Within HSEsol, Yb2Ti2O7 (Fd-3m) (remark: 4f levels left out) is found to have a calculated band gap of 4.23 eV.
Within PBE+D3(BJ), ordered In₀.₅Ga₀.₅Se (No. 160) is found to have an elastic constant C33 of 35.71 GPa and an elastic constant C44 of 10.48 GPa.
Within PBE+U, Li₂NiO₁₀V₃ (No. 6) is found to have a mean atomic volume of 12.8 Å^3/atom.
CuMgO₂ (No. 6) was studied in DFT-PBE, where its ΔHf equals -1.48 eV per atom.
GeO₆TiZn₂ (No. 146) was studied in rigid-ion Morse (force field), where its G_Hill equals 113.7 GPa, its polycrystalline Young's modulus (Hill) equals 290.7 GPa, its elastic constant C11 equals 385.8 GPa, its elastic constant C12 equals 143.5 GPa, its elastic constant C13 equals 131.4 GPa and its elastic constant C33 equals 385.3 GPa.
Al₈Ni₄Th (No. 139) was studied in DFT-PBEsol (remark: without LO-TO splitting), where its highest-frequency Γ mode without LO–TO splitting equals 381 1/cm.
ordered Sn₀.₁₂₅Si₀.₈₇₅ (No. 156) was studied in MACE-MPA-0 (machine-learned potential), where its mean atomic volume equals 22.2 Å^3/atom.
Pt₂SeTe₅Ti (No. 156) was studied in DFT (LDA) (remark: doubtful: it includes the strain energy of another functional's geometry), where its ΔHf equals -0.50 eV per atom.